Q: What does CCSD(T)-corrected RPA+rSE//r²SCAN+rVV10 give for acetylacetone (enol) adsorbed on Si(100)-(2×1), with one Cl on each dimer atom (non-dissociative adsorption, θ = 0.85 nm⁻²) (remark: not checked against measurements)?
A: The E_ads (negative for stable adsorption) is -0.40 eV.

Q: What does LAK on r²SCAN geometries give for a Zn atom (bonded to 5 O at 2.02 to 2.24 Å) in a-In–Ga–Zn–O with cation ratio In:Ga:Zn = 5:1:6 (defect-free quenched configuration #2) (remark: such values missed their lab check; a learned potential made the glass)?
A: The ⁶⁷Zn quadrupole coupling C_Q (eQV_zz/h) is 17.5 MHz.